Simulation summary

Q: What does r²SCAN+rVV10 give for the etch step *RuF4 + *F → RuF5(g) (the Ru is an adatom, and takes F from the terrace) on RuAl(110) with 9.0 F per nm² on the terrace (simulation cell with a 1.00 nm² cross-section parallel to the surface) (remark: not checked against measurements; other bonds change too; r2SCAN+rVV10's magnetism here may be an artefact; the open-shell product is less sure)?
A: The desorption energy of the gaseous product from its lowest adsorbed form found is 4.78 eV.

Q: What does rev-vdW-DF2//r²SCAN+rVV10 give for the etch step (*O)2SiCl2 + HCl(g) + H2O(g) → (*O)SiCl3 + *OH + H2O(g) (HCl breaking the Si-O back bond, with H2O as the proton's relay; once the site has reacted with 1 HCl) on (101) face of low cristobalite (SiO2) bearing 4.9 Cl atoms per nm² (computational cell spanning 1.63 nm² in the surface plane) (remark: not checked against measurements; a better way to the gas may need less)?
A: The energy required to desorb the volatile reaction product is 0.54 eV.

Task: estimate the rev-vdW-DF2//r²SCAN+rVV10 result for the reaction F* + SiF3* → SiF4 (ligand's removal by a reducing agent's fragment; following SiF4 → SiF3* + F*; the grafted Si is bonded to one Pt of the surface) on bare Pt(111) (1.07 nm² cell) (remark: not checked against measurements; includes a rearrangement after desorption; its electronic state is in doubt).
Answer: E_des (product) -0.87 eV

Q: What does rev-vdW-DF2//r²SCAN+rVV10 give for the reaction F* + SiF3* → SiF4 (ligand's removal by a reducing agent's fragment; following SiF4 → SiF3* + F*; the grafted Si is bonded to two Cu of the surface) on bare Cu(111) (0.88 nm² cell) (remark: not checked against measurements; includes a rearrangement after desorption)?
A: The E_des (product) is -0.91 eV.